crystal  space group  system  method  remark  result  expt.
Ni8Ge5Si3  Pm  -  PW91  -  D(E) averaged from about 0.4 eV below to about 0.4 eV above E$_{F}$ 0.311 states/eV per atom  -
InOCl  Pmmn, No. 59  two-dimensional (2D) nanosheet, 2 layers  PBE+D3(BJ)  -  cleavage energy 0.21 J/m2  -
MoSeS  P$\bar{3}$m1, No. 164  arsenic dopant on a sulfur site (site 1 of 2), 1 in 12  PBE+D3(BJ)  -  lattice parameter a 3.221 Å; c-axis length 24.58 Å; avg. dopant–NN distance (3 neighbors) 2.528 Å; relative change in volume per atom -0.218 %  -
B3 AlP  -  -  WC  -  computed energy gap 1.44 eV  band gap 2.42 eV (298 K)
chalcopyrite LiGaSe$_{2}$  -  (1 1 0) face, 8.3 Å film  DFT (PBEsol)  -  surface formation energy 0.45 J/m2  -
ZrVAs$_{2}$Cl$_{2}$  Pm, No. 6  two-dimensional (2D) nanosheet, 1 layer  PBE+D3(BJ)  doubtful  work function 4.93 eV  -
Bi3SbSe3Te3  -  neutral Te vacancy (next to 4 Bi and 2 Sb) in a sheet, 20-atom cell  DFT (PBEsol)  -  computed energy gap between occupied and unoccupied states 0.000 eV  -
BiSb$_{3}$Se$_{3}$Te$_{3}$  Pm, No. 6  two-dimensional (2D) nanosheet, 3 layers  r²SCAN+D3(BJ)  doubtful: it includes the strain energy of another functional's geometry  cleavage energy 0.32 J/m2  -